{"formula": "PSYZn", "case": "2D sheet", "xc": "HISS", "calculated widest gap near the Fermi level [eV]": 2.195, "calculated gap between filled and empty levels [eV]": 2.195}
{"formula": "ordered CdS0.25Se0.75", "sg": "Pmm2", "case": "neutral S_Se (site 2 of 2), 32-atom supercell", "xc": "HSE06", "calculated widest gap near the Fermi level [eV]": 1.603, "calculated gap between filled and empty levels [eV]": 1.603}
{"formula": "TiSn4S9Se", "sg": "P1", "xc": "CAM-B3LYP", "calculated widest gap near the Fermi level [eV]": 3.356, "calculated gap between filled and empty levels [eV]": 3.356}
{"formula": "calcium gallium oxide Ca2Ga2O5", "sg": "Ima2", "case": "C_O (4-fold site), 1 in every 20 substituted", "xc": "HSE06", "calculated widest gap near the Fermi level [eV]": 2.958, "calculated gap between filled and empty levels [eV]": 2.958, "net spin moment of the cell [μB]": 2}
{"formula": "AgAuC4N4", "sg": "P2/c", "case": "As_N (site 2 of 2), 1 in every 16 substituted", "xc": "HSE06", "calculated widest gap near the Fermi level [eV]": 3.638, "calculated gap between filled and empty levels [eV]": 3.638}
{"formula": "Cd2InO6Sb", "sg": "R3", "case": "neutral H_i, 30-atom supercell", "xc": "PBEsol", "calculated widest gap near the Fermi level [eV]": 0.530, "calculated gap between filled and empty levels [eV]": 0.000}
{"formula": "As3Ga5InSb3", "sg": "Cm", "case": "Hg_Ga (site 4 of 5), with 5% mercury", "xc": "HSE06", "calculated widest gap near the Fermi level [eV]": 0.400, "calculated gap between filled and empty levels [eV]": 0.000}
{"formula": "Al5As6Ga2P", "sg": "Cm", "case": "neutral P_Ga (next to 4 As), 28-atom supercell", "xc": "DD-r2SCANH", "calculated widest gap near the Fermi level [eV]": 0.774, "calculated gap between filled and empty levels [eV]": 0.531}
{"formula": "ordered CdS0.375Se0.375Te0.25", "sg": "Pm", "case": "neutral V_Se (site 1 of 2), 32-atom supercell", "xc": "HSE06", "calculated widest gap near the Fermi level [eV]": 1.840, "calculated gap between filled and empty levels [eV]": 1.840}
{"formula": "Bi2Sb4Se4Te5", "sg": "P1", "case": "neutral V_Sb (site 2 of 4), 30-atom supercell", "xc": "r2SCAN+D3(BJ)-ATM", "calculated widest gap near the Fermi level [eV]": 0.450, "calculated gap between filled and empty levels [eV]": 0.000}
{"formula": "potassium silver antimonide K3Ag3Sb2", "sg": "R-3m", "case": "neutral V_Sb, 32-atom supercell", "xc": "HSE06", "calculated widest gap near the Fermi level [eV]": 1.325, "calculated gap between filled and empty levels [eV]": 0.000}
{"formula": "CuBO2", "sg": "I-42d", "case": "Al substituting for B, 1 in 10", "xc": "GW (G0W0 from r2SCAN)", "calculated widest gap near the Fermi level [eV]": 2.189, "calculated gap between filled and empty levels [eV]": 2.189}